First-principles data

When the gas-phase reaction Sb(NHtBu)3 → Sb(NH2)(NHtBu)2 + Me2C=CH2 is calculated with transition-state theory on CCSD(T)//PBE0-D3(BJ) (remark: not checked against measurements), the log10 of the high-pressure-limit unimolecular rate constant k∞ in s⁻¹ at 200 °C is -17.3, the log10 of the high-pressure-limit unimolecular rate constant k∞ in s⁻¹ at 300 °C is -12.0 and the log10 of the high-pressure-limit unimolecular rate constant k∞ in s⁻¹ at 400 °C is -8.2. When (cyclopentadienyl)tris(dimethylamido)hafnium adsorbed on a full inhibitor layer of trichloro(propyl)silane (bound by Si(nPr)Cl3 + H* → SiC3H7Cl2* + HCl; 2.5 per nm²) on amorphous HfO2 with 6.7×10¹⁴ OH/cm² (cell footprint 1.19 nm², gas pressure set to 10 Pa) is calculated with transition-state theory on ωB97M-V//r2SCAN+rVV10 (remark: not checked against measurements; one patch of a glass that a learned potential made; with estimated vibrations), the log10(θ) at adsorption-desorption equilibrium for the intact molecule, 250 °C, reactions ignored is -7.1. When one Kr atom in a-HfSiO4 (deepest energy well in a single cell, centered 2.59 Å from the closest atom of the undisturbed matrix, with a closest contact of 2.82 Å between Kr and O) is calculated with rev-vdW-DF2 on r2SCAN+rVV10 geometries (remark: not checked against measurements; a learned potential made the glass), the energy of solution from the gas phase (negative if energetically favourable) is 0.33 eV. We ran r²SCAN on a Ga atom (bonded to 5 O; 3.06 Å from the defect) at interstitial H (charge -1; as a hydroxyl; nearest metals Ga at 2.6 Å, Ga at 2.6 Å, Ga at 2.8 Å, Ga at 2.9 Å and Ga at 3.1 Å) in amorphous Ga2O3 (remark: not checked against measurements; a learned potential made the glass; metals trap two of the electrons, and in HSE06 such forms are almost never as stable as charge +1; includes a lasting rearrangement of the glass; without the cell's charged background, about 0.2 eV higher per unit of positive charge; with the core hole its sign may differ) and found that its initial-state Ga 1s core-level binding energy shift relative to the Ga average in the defect-free film is 0.01 eV and its Ga 1s binding energy shift in the initial-state approximation, relative to the same atom without the defect is -0.12 eV. When an F atom (bonded to Nb) of intact adsorbed NbF5 on (101) surface of α-cristobalite SiO2 with a single-silanol density of 4.9 nm⁻² (adsorbed at a surface density of 0.61 × 10¹⁴ per cm²) is calculated with HSE06 ΔSCF on r2SCAN+rVV10 geometries (remark: not checked against measurements), the shift in fluorine 1s binding energy from that of fluorine bonded to niobium at a distance of 1.84 Å in NbF5 vapour is -1.05 eV. We ran GGA-PBEsol on vacancies created by randomly removing Al atoms in tetragonal Ru2Al3 in I4/mmm (12.0 defects per 100 lattice sites, i.e. 20% of the Al sublattice) (remark: the lattice partly rebuilt itself on relaxing; a cell changed shape, which a film might not allow; not fully relaxed) and found that its density of states at the Fermi level is 0.55 states/(eV atom). We ran optB86b-vdW on r2SCAN geometries on Si impurity in hexagonal tantalum nitride (TaN) in P-6m2 (element-rich limits at μi = μi(pure element) or where a vacancy formation energy reaches zero, other compounds neglected) (remark: the same calculation in r2SCAN missed its lab check; may not be converged with the cell's size; this route is in doubt) and found that its equilibrium activation energy Q for diffusion via N vacancies in the Ta-rich limit, measured from its lowest-energy site is 6.10 eV and its activation energy for N-vacancy-mediated diffusion at equilibrium under N-rich conditions, referenced to the most stable site is 13.57 eV. When tricarbonyl(trimethylenemethane)ruthenium adsorbed on a full inhibitor layer of isopropanol (bound by iPrOH → C3H7O* + ½ H2; 3.8 per nm²) on bare Ru(0001) (1.57 nm² cell) is calculated with transition-state theory on optB88-vdW//r2SCAN+rVV10 (remark: not checked against measurements; it binds more strongly between the inhibitors; with estimated vibrations), the decadic logarithm of the molecular desorption rate constant in s⁻¹ at 150 °C is 11.8 and the decadic logarithm of the molecular desorption rate constant in s⁻¹ at 250 °C is 12.9.